Calculated properties

r²SCAN run on orthorhombic La2Pd3Zn5 in Ibam, No. 72 finished: La 5d partial density of states at the Fermi level per eV per La atom = 0.86, La 4f partial density of states at the Fermi level per eV per La atom = 0.11, Pd 4d partial density of states at the Fermi level per eV per Pd atom = 0.13, Zn 3d partial density of states at the Fermi level per eV per Zn atom = 0.007
r²SCAN run on CoPd2 in I4/mmm finished: Co 3d partial density of states at the Fermi level per eV per Co atom = 0.99, Pd 4d partial density of states at the Fermi level per eV per Pd atom = 0.36
r²SCAN run on tetragonal CaTiRh in P4/nmm, No. 129 finished: Ca 3d partial density of states at the Fermi level per eV per Ca atom = 0.55, Ti 3d partial density of states at the Fermi level per eV per Ti atom = 1.94, Rh 4d partial density of states at the Fermi level per eV per Rh atom = 0.34
r2SCAN+rVV10 run on orthorhombic La3MgN in Cmmm, No. 65 finished: La 5d partial density of states at the Fermi level per eV per La atom = 1.02, La 4f partial density of states at the Fermi level per eV per La atom = 0.082, N 2p partial density of states at the Fermi level per eV per N atom = 0.070
r²SCAN run on orthorhombic Fe3Co in Pmma, No. 51 finished: Fe 3d partial density of states at the Fermi level per eV per Fe atom = 0.29, Co 3d partial density of states at the Fermi level per eV per Co atom = 0.17
r2SCAN+U run on hexagonal AmTiSi3O9 in P-6c2, No. 188 finished: Am 6d partial density of states at the Fermi level per eV per Am atom = 0.011, Am 5f partial density of states at the Fermi level per eV per Am atom = 3.45, Ti 3d partial density of states at the Fermi level per eV per Ti atom = 0.78, Si 3p partial density of states at the Fermi level per eV per Si atom = 0.011, O 2p partial density of states at the Fermi level per eV per O atom = 0.022
r²SCAN run on orthorhombic Sc3PtAg2 in Cmmm, No. 65 finished: Sc 3d partial density of states at the Fermi level per eV per Sc atom = 0.80, Pt 5d partial density of states at the Fermi level per eV per Pt atom = 0.21, Ag 4d partial density of states at the Fermi level per eV per Ag atom = 0.070
r²SCAN run on tetragonal Ta4CoB in P4/mcc, No. 124 finished: Ta 5d partial density of states at the Fermi level per eV per Ta atom = 0.65, Co 3d partial density of states at the Fermi level per eV per Co atom = 0.76, B 2p partial density of states at the Fermi level per eV per B atom = 0.10
r2SCAN+rVV10 run on tetragonal V3S2 in I4/mmm, No. 139 finished: V 3d partial density of states at the Fermi level per eV per V atom = 0.82, S 3p partial density of states at the Fermi level per eV per S atom = 0.19
r2SCAN+rVV10 run on RbFePuS3 in P21/m finished: Fe 3d partial density of states at the Fermi level per eV per Fe atom = 0.46, Pu 6d partial density of states at the Fermi level per eV per Pu atom = 0.040, Pu 5f partial density of states at the Fermi level per eV per Pu atom = 0.095, S 3p partial density of states at the Fermi level per eV per S atom = 0.022
r²SCAN run on cubic Y2AgIn in Fm-3m, No. 225 finished: Y 4d partial density of states at the Fermi level per eV per Y atom = 0.99, Ag 4d partial density of states at the Fermi level per eV per Ag atom = 0.062, In 5s partial density of states at the Fermi level per eV per In atom = 0.009, In 5p partial density of states at the Fermi level per eV per In atom = 0.11
r²SCAN run on orthorhombic Au2AgAl in Imm2, No. 44 finished: Au 5d partial density of states at the Fermi level per eV per Au atom = 0.058, Ag 4d partial density of states at the Fermi level per eV per Ag atom = 0.048, Al 3p partial density of states at the Fermi level per eV per Al atom = 0.32